Rb$_2$TeO$_4$ (rubidium tellurate) in No. 139 by r2SCAN => CBM effective mass 0.70 m₀
CaZnSi$_2$N$_4$ in No. 82 by WC => CBM effective mass 0.33 m₀
Al$_4$B$_2$N$_4$AsP in No. 8 by PBEsol => CBM effective mass 0.31 m₀
Ca$_3$PBrI$_2$ in No. 6 by r2SCAN+SOC => CBM effective mass 0.70 m₀